[rev-vdW-DF2] Sc2Ge2Te5 (#164), P-3m1 order with 29% unlike pairs: a = 4.169 angstrom, cell length c = 17.06 angstrom, volumetric mass density = 5.647 g cm⁻³, mean NN distance = 2.915 angstrom
[DFT (PBE)] MgZnO2 (R-3m), +2% biaxial strain in the (0001) plane: a = 3.102 angstrom, cell length c = 14.64 angstrom, volumetric mass density = 4.966 g cm⁻³, mean NN distance = 2.157 angstrom, smallest first-neighbour distance of magnesium = 2.146 angstrom, distance from magnesium to the furthest atom in its first coordination sphere = 2.146 angstrom
[r2SCAN meta-GGA] KLaZr2O6 (#121): a = 5.746 angstrom, cell length c = 8.416 angstrom, volumetric mass density = 5.455 g cm⁻³, mean NN distance = 2.203 angstrom, smallest first-neighbour distance of potassium = 2.777 angstrom, distance from potassium to the furthest atom in its first coordination sphere = 3.561 angstrom
[r2SCAN meta-GGA] ScTeCl, two-dimensional crystal, -2% uniaxial strain along a shortest lattice vector: a = 4.390 angstrom, mean NN distance = 2.452 angstrom, separation of the outermost nuclei along the surface normal = 5.930 angstrom, smallest first-neighbour distance of scandium = 2.265 angstrom, distance from scandium to the furthest atom in its first coordination sphere = 2.265 angstrom, in-plane lateral strain = 1.302 %
[DFT (PBEsol)] CdSn5O6, two-dimensional crystal: a = 4.171 angstrom, lattice parameter b = 10.66 angstrom, mean NN distance = 2.168 angstrom, separation of the outermost nuclei along the surface normal = 2.368 angstrom
[DFT (PBEsol)] AgAsS2 (R-3): a = 13.74 angstrom, cell length c = 9.018 angstrom, volumetric mass density = 5.004 g cm⁻³, mean NN distance = 2.339 angstrom, smallest first-neighbour distance of silver = 2.546 angstrom, distance from silver to the furthest atom in its first coordination sphere = 2.690 angstrom; vs measured: a = 13.98, c = 9.12 Å (trechmannite, single crystal), density 4.77 g/cm³ (trechmannite, synthetic, X-ray density)
[DFT (PBEsol)] LiBiCl4, two-dimensional crystal: a = 3.906 angstrom, lattice parameter b = 6.643 angstrom, mean NN distance = 2.632 angstrom, separation of the outermost nuclei along the surface normal = 3.093 angstrom
[PBE+D3(BJ)] In2Ga2Se3Te (P3m1): a = 3.965 angstrom, cell length c = 16.60 angstrom, volumetric mass density = 5.389 g cm⁻³, mean NN distance = 2.605 angstrom, smallest first-neighbour distance of tellurium = 2.792 angstrom, distance from tellurium to the furthest atom in its first coordination sphere = 2.792 angstrom